DFT results

crystal, symmetry, system, theory, remark, change in net spin moment caused by a single vacancy [Bohr magnetons]
Sr2Pd4Zn5, No. 69, V_Zn×, DFT (r2SCAN), -, 0.00
Ho3GeSi4, P-62c, neutral Ge vacancy, DFT (r2SCAN), 4f moments left out, 0.00
langasite-type Ba3Ga3NbSi2O14, -, V_O×, hybrid DFT (HSE06), -, 0.00
SrPdCu, No. 62, V_Cu×, DFT (r2SCAN), -, 0.00
Hf2N, No. 58, V_N×, DFT (r2SCAN), -, 0.00
LuHfN2, No. 166, V_N×, DFT (r2SCAN), -, 0.00
Hf5Al3N, No. 193, V_N×, DFT (r2SCAN), -, 0.00
Ba2ZnP2, No. 72, V_Zn×, DFT (r2SCAN), -, 0.00
TmCu4Ag, No. 216, V_Cu×, DFT (r2SCAN), 4f moments left out, 0.00
Ag4Bi2O5, No. 52, V_O×, DFT (r2SCAN), -, 0.00
BaCuSiTe3, No. 7, V_Te×, DFT (r2SCAN), -, 0.00
rhombohedral BiFeO3, No. 161, V_Fe×, r2SCAN+U, -, 4